DFT results

## the aqueous cleavage of the B-O bond of B(OH)2-OPO(OH)2 (a cluster model of borophosphosilicate glass) by F⁻, 3 further explicit waters, etchant at 1 mol/L, associative path
PBE0-D3(BJ)/SMD//B3LYP-D4 results
remark: this method missed its lab check; the change with temperature is unreliable
log10(k$_{Eyring}$/s⁻¹) per bond at 80 °C with 1 mol/L etchant: 7.7

## c-indium oxide, Mg$_{In}$ defect, charge 0, spin 1/2, on the In site with 6 O at a mean 2.19 Å, about C2 symmetry, nucleus: In with 5 O at 2.12 to 2.21 Å, 2.51 Å from the atom with the most spin, mean of 2 alike
HSE results
remark: a lower, rearranged state exists
NQCC of ¹¹⁵In: -116 MHz
quadrupole asymmetry parameter: 0.80
Voronoi atomic spin population ρ: -0.001 electrons
site-projected net spin of s character (PAW sphere): -0.005 electrons
PAW-sphere p spin population of the atom: -0.003 electrons
d-projected spin magnetization within the atom's PAW sphere: 0.005 electrons

## Cu(SO$_4$)(OH)²⁻ (aq), linear, singlet, ligand bound by 1 sulfuryl O; ligand, in any protonation state: sulfate
B3LYP-D4/C-PCM with 12 explicit outer waters results
mean bond length from Cu to the ligand's sulfuryl O: 1.893 Å
mean Cu–O(hydroxo) distance: 1.859 Å
hydrogen-bond number N$_{HB}$ (donor: solute, acceptor: outer waters): 0.00
no. of H-bonds accepted from outer H₂O: 8

## gaseous ReBr, name: rhenium monobromide
r²SCAN-D4//ωB97X-D3(BJ) results
remark: a ground state's spin is unsure
electronic energy of the quintet state with respect to the septet state: 0.41 eV

## wurtzite AlN [P63mc], Ge on Al's site next to O on N's site, in its lowest form at each charge
DD-r²SCAN results
remark: the pair may not be bound; not checked against measurements
minimum eigenvalue of the elastic dipole tensor P(q = +2), electron chemical potential at the VBM (positive for a defect that expands the host): -6.2 eV
middle of the three eigenvalues of the elastic dipole P, charge state q = +2, Fermi level pinned at the VBM, P > 0 for expansion: -6.2 eV
largest eigenvalue of the defect force-dipole tensor at charge +2, with the Fermi level at the valence band edge (positive when the defect expands the lattice): 12.7 eV

## lone rhodium adatom at an A step on Rh(111) whose edge has zinc in every second site
transition-state theory on PBEsol results
remark: the same calculation in r2SCAN+rVV10 missed its lab check on barriers; the added element's arrangement is assumed
terrace diffusion hop rate per path at 25 °C: 5.4e+09 s⁻¹
terrace diffusion hop rate per path at 100 °C: 1.8e+10 s⁻¹
terrace diffusion hop rate per path at 250 °C: 6.9e+10 s⁻¹

## a 5-atom W cluster on bare α-MoO3(010), unreacted with the surface
r²SCAN+rVV10 results
remark: this method missed its lab check; may include a change of the surface itself; an atom lies within the surface; a much lower form may have been missed; rests on an intact structure that is metastable against reacting with the surface
energy of the heaped or upright form less the flat-lying form: -1.98 eV

## gaseous SiFCl2Br, name: bromodichlorofluorosilane
CCSD(T)//ωB97X-D3(BJ) results
vertical ionization potential: 11.57 eV
adiabatic ionization energy: 11.14 eV

## wurtzite Al0.67Sc0.33N with La on 8.33% of the cation sites, (0001) film at +1% biaxial strain, one quasi-random Al28Sc16La4N48 cell, single domain
r²SCAN results
remark: not checked against measurements
33 component of the piezoelectric stress tensor e: 2.57 C/m2
31 component of the piezoelectric stress tensor e: -0.59 C/m2
15 component of the piezoelectric stress tensor e: -0.34 C/m2
piezoelectric modulus e$_{31}$,f of a laterally clamped film: -2.12 C/m2

## amorphous gallium zinc oxide with an atomic Ga:Zn ratio of 1:5, Zn atom (with a share of the trapped electrons; neighbours O at 1.92, 1.96 and 2.31 Å; nearest metal Ga at 2.60 Å; 1.61 Å from the defect) at an O vacancy (charge 0; the missing O was bonded to 1 Ga and 2 Zn; nearest metals Ga at 1.6 Å, Zn at 1.6 Å, Zn at 1.7 Å, Zn at 3.2 Å and Ga at 3.3 Å)
r²SCAN results
remark: a learned potential made the glass
Δn$_s$ in the atomic sphere relative to the same atom without the defect: 0.05

## amorphous In-Ga-Zn-O (In:Ga:Zn = 1:3:2), Ga atom (bonded to 4 O; 3.49 Å from the defect) at an O vacancy holding one H (charge -1; as H on metal; the missing O was bonded to 1 In and 2 Ga; nearest metals Ga at 1.5 Å, Ga at 1.7 Å, In at 2.7 Å, Zn at 3.1 Å and In at 3.5 Å)
HSE06 on r²SCAN geometries results
remark: such values missed their lab check; a learned potential made the glass; metals trap two of the electrons, and in HSE06 such forms are almost never as stable as charge +1
⁷¹Ga quadrupole coupling C_Q (eQV_zz/h): -14.7 MHz

## clean Ru(0001), N atom (bonded to O, and to 3 Ru of the surface) of intact adsorbed NO, adsorbed at an areal density of 0.99/nm²
RPBE ΔSCF on r²SCAN+rVV10 geometries results
N 1s XPS peak position on a Fermi-referenced binding-energy scale calibrated with one measured line: 399.81 eV

## gas-phase reaction Al(CH3)3 + SiF(OH)(OSiH3)2 → Al(OSiF(OSiH3)2)(CH3)2 + CH4, second reactant: a molecular model of a silanol beside a fluoride; surface modeled: silica
ωB97X-D3(BJ) results
remark: the new group bends back onto the metal, which a surface may not allow
length of the newly formed Al–O bond in the first product: 1.73 Å
Mayer bond order of the first product's new aluminum–oxygen bond: 0.98
Hirshfeld partial charge on the Al atom of the first product: 0.57 e

## gas-phase reaction In(allyl)Cl2 → InCl2 + allyl
a collision-limit estimate on CCSD(T)//PBE0-D3(BJ) results
remark: not checked against measurements; the program warned about an electronic state
maximum possible log10 k∞ at 200 °C, k∞ in s⁻¹: -3.8
maximum possible log10 k∞ at 300 °C, k∞ in s⁻¹: 0.1
maximum possible log10 k∞ at 400 °C, k∞ in s⁻¹: 2.8

## amorphous indium gallium oxide with an atomic In:Ga ratio of 3:1, In atom (bonded to 5 O; to 6 O without the defect; 2.45 Å from the defect) at an O vacancy (charge +2; the missing O was bonded to 2 In and 1 Ga; nearest metals In at 2.4 Å, In at 2.5 Å, Ga at 3.0 Å, In at 3.2 Å and Ga at 3.4 Å)
LAK on r²SCAN geometries results
remark: such values missed their lab check, which had only other elements; a learned potential made the glass
nuclear quadrupole interaction constant C_Q(¹¹⁵In): 233 MHz

## CN adsorbed on Si-terminated hexagonal MoSi2(10-11)
RPBE//rev-vdW-DF2 results
remark: the same calculation in rev-vdW-DF2 missed its lab check; the surface itself rearranges
formation energy relative to CH$_4$(g), NH$_3$(g) and H$_2$(g): 2.49 eV